rev-vdW-DF2 gives the band of the up-and-down vibration of H bonded to three Rh (one mode per cell) at the reacting site before the step Me* + H* → CH4 (earlier: CH4 dissociates at a bond to H) on clean Rh(111) (slab model with a cell area of 1.0 nm²) (remark: such values missed their lab check in r2SCAN+rVV10) a harm. freq. of 1119 cm^-1. PBEsol predicts that the band of the Si-O stretch of OH bonded to Si (mixed with the bend of OH bonded to Si; motion of the slab's own bonds; the higher in wavenumber of 2 such; one mode per cell) at the reacting site before the step O-H* + SiMe2(NMe2)2 → O-SiMe(NMe2)2* + CH4 on a-SiO₂ with 4.1 surface OH sites per nm² (slab model with a cell area of 1.5 nm²) (remark: such values missed their lab check in r2SCAN+rVV10; one small patch, and a learned potential made the glass) has a harm. freq. of 1057 cm^-1. rev-vdW-DF2 predicts that the band of the rock of NH2 bonded to Si (3 modes per cell) at the reacting site before the step N-H* + Hf(NMe2)4 → N-Hf(NMe2)3* + HNMe2 on a-Si₃N₄ surface model with NH₂ and NH terminations (areal densities of 4.3 and 4.3 nm⁻², respectively) (slab model with a cell area of 1.2 nm²) (remark: such values missed their lab check in r2SCAN+rVV10; one small patch, and a learned potential made the glass) has an intensity-weighted centroid of the harmonic frequencies of 845 cm^-1. HSE06 at r2SCAN's lattice gives B substituting for Mg (B_Mg) in magnesium oxide (Fm-3m) (charge 0, C3v symmetry, local vibrational mode: the highest of 2) (remark: its lab check passed, but had no case like this) a harm. freq. of 785 cm^-1. r2SCAN+rVV10 predicts that the band of the C-H stretch of CH3 bonded to N (the higher in wavenumber of 2 such; 4 modes per cell) at the reacting site after the step Hf(NMe2)4 → Hf(NMe2)3* + NMe2* on bare Ir(111) (1.0 nm² cell) (remark: such values missed their lab check in r2SCAN+rVV10; the product may have lower forms) has an intensity-weighted centroid of the harmonic frequencies of 2990 cm^-1, an anharmonic wavenumber ν̃_anh (Morse approximation) of 2856 cm^-1 and a vibrational wavenumber in the harmonic approximation with hydrogen exchanged for deuterium of 2201 cm^-1. PBEsol at r2SCAN's lattice predicts that P on Te's site next to P on Te's site in zinc-blende CdTe (F-43m) (charge +1, C2v symmetry, local vibrational mode: the highest of 5, shared by the defect's P and P) has a harmonic mode frequency ω (64-site supercell, Brillouin zone sampled at one point) of 453 cm^-1. rev-vdW-DF2 predicts that the band of the bend of OH bonded to two Zn (mixed with the bend of OH bonded to Ga; the higher in wavenumber of 2 such; one mode per cell) at the reacting site after the step O-H* + O-ZnEt* → (O)2Zn* + C2H6 (earlier: ZnEt2 binds at O-H and loses Et as C2H6) on amorphous InGaZnO4 with 6.9 OH per nm² (1.2 nm² cell) (remark: such values missed their lab check in r2SCAN+rVV10; one small patch, and a learned potential made the glass; the product may have lower forms) has a harm. freq. of 922 cm^-1. RPBE at r2SCAN's lattice predicts that a pair made of Ga substituting for Al and C substituting for O (Ga_Al–C_O) in α-alumina (charge +3, C1 symmetry, local vibrational mode: the 2nd highest of 2, an asymmetric O-C-O stretch) (remark: its lab check passed, but had no case like this) has a harm. freq. of 948 cm^-1. r2SCAN+rVV10 predicts that the band of the torsion of CH3 bonded to N (6 modes per cell) at the reacting site after the step Ti(NMe2)4 → Ti(NMe2)3* + NMe2* on clean Ru(0001) (slab model with a cell area of 1.0 nm²) (remark: such values missed their lab check in r2SCAN+rVV10; the product may have lower forms) has an intensity-weighted centroid of the harmonic frequencies of 323 cm^-1 and a vibrational wavenumber in the harmonic approximation with hydrogen exchanged for deuterium of 285 cm^-1. rev-vdW-DF2 gives the band of the wag of H bonded to B and Mo (2 modes per cell) at the reacting site after the step BH3 → BH2* + H* on clean Mo(110) (slab model with a cell area of 1.1 nm²) (remark: such values missed their lab check in r2SCAN+rVV10; the product may have lower forms) an intensity-weighted centroid of the harmonic frequencies of 431 cm^-1. PBEsol predicts that the band of the rock of CH3 bonded to C (mixed with the twist of CH2 bonded to C and S; the higher in wavenumber of 2 such; one mode per cell) at the reacting site after the step EtSH → SEt* + H* (EtSH dissociates at a bond to H) on clean W(110) (slab model with a cell area of 1.1 nm²) (remark: such values missed their lab check in r2SCAN+rVV10; the product may have lower forms) has a harm. freq. of 1193 cm^-1. HSE06 at r2SCAN's lattice predicts that a pair made of Hf substituting for Zr and C substituting for O (Hf_Zr–C_O) in monoclinic zirconia (P2₁/c) (charge +4, at a 3-fold site of O, C1 symmetry, local vibrational mode: the 2nd highest of 3, an asymmetric O-C-O stretch) (remark: its lab check passed, but had no case like this; the structure may be metastable in r2SCAN) has a harm. freq. of 1254 cm^-1. r2SCAN+rVV10 predicts that the band of the antisymmetric Si-C stretch of CH3 bonded to Si (mixed with the rock of CH3 bonded to Si; 2 modes per cell) at the reacting site after the step SiMe3(NMe2) → SiMe3* + NMe2* on clean p(2×2)-reconstructed Si(100) surface with asymmetric dimers (slab model with a cell area of 1.2 nm²) (remark: the product may have lower forms) has an intensity-weighted centroid of the harmonic frequencies of 689 cm^-1 and a vibrational wavenumber in the harmonic approximation with hydrogen exchanged for deuterium of 543 cm^-1.